crystal	case	theory	remark	interatomic distance between Nb and the closest of the germanium atoms neighboring it or its unrelaxed position [Å]	distance r(Nb–Ge) for the 2nd to 3rd nearest of the Ge atoms adjacent to Nb or to its site before relaxation [Å]	niobium–germanium separation for the 4th to 6th nearest Ge atoms in the combined coordination environment of Nb and its original site [Å]	niobium–germanium separation for the 7th to 8th nearest Ge atoms in the combined coordination environment of Nb and its original site [Å]	9th shortest Nb···Ge contact distance among Ge atoms adjacent to Nb or to its initial position [Å]	10th shortest Nb···Ge contact distance among Ge atoms adjacent to Nb or to its initial position [Å]
diamond-cubic germanium	Nb_Ge, net charge +1, off-centre Nb in the optimised geometry, akin to an interstitial with an adjacent vacancy	HSE06	rough, as its electronic state depends on the k-points	2.54	2.62	2.65	3.03	3.04	4.46